* barium monoferrite (BaFe$_{2}$S$_{4}$): evGW0@r2SCAN calculated band gap 3.15 eV
* ZnHgO2 (R-3m): DFT-HSE06 calculated band gap 2.37 eV
* AgAu2TeSe3I (Cm), on the lattice of AgAu2TeSe3Br: DFT-HSE06 (remark: doubtful: it relaxed to a cell whose proportions differ from the given one's by over 8%) calculated band gap 1.69 eV
* Ga$_{3}$VO$_{7}$ (R3m): DFT-HSE06 calculated band gap 5.00 eV
* CoAsO$_{4}$ (C2/m): vdW-DF3-opt1 calculated band gap 1.22 eV
* lithium ozonide (Imm2): SCAN+rVV10 calculated band gap 0.00 eV
* chalcopyrite CuBSe$_{2}$, (001) biaxial strain, ε = +1%: DFT-r2SCAN calculated band gap 1.64 eV
* TiSi4C5 (I-4): DFT (LDA) calculated band gap 1.81 eV
* Ga$_{2}$AsBi (I-42d): MN12-SX calculated band gap 0.00 eV
* KCl$_{2}$ (C2/m): DFT-PBEsol calculated band gap 2.71 eV
* Cd$_{3}$PbS$_{4}$ (Pm-3m): DFT-HSE06 calculated band gap 0.00 eV
* NaBaAgSnS$_{4}$ (I-4), under an applied pressure of 2 GPa: DD-PBE0+SOC calculated band gap 2.55 eV